DFT results

We ran PBEsol on a (010)-oriented surface of Sr₂N₂Cl (space group C2/c, monoclinic) (6.1 Å thick) and found that its density of states within about 0.2 eV of the Fermi level is 0.510 states/eV per atom.